{"formula": "Ba2Pt2Ag (011) surface", "sg": "Immm", "case": "top layer Pt, then Ba", "xc": "r²SCAN", "vacuum work function [eV]": 2.51}